Simulation summary

SrTiO3 in the perovskite structure with 2 Y and 2 Al substituting for Sr and Ti, respectively, per 8 f.u., stress-free P1 structure, one SQS configuration, axes of the pseudocubic cell with a ≤ b ≤ c by GGA-PBEsol (remark: not checked against measurements; the cell is polar, so this may be a frozen ferroelectric's response; omits the quantum motion that keeps real SrTiO3 non-polar; includes local shifts around the defects) → ionic polarisation using formal charges 14.4 μC/cm²